Calculated properties

Ta5SeS2 (Pm) by r2SCAN+D4 => density 11.33 g/cm³, energy above competing phases 72 meV/atom, states at Fermi level 0.52 per eV per atom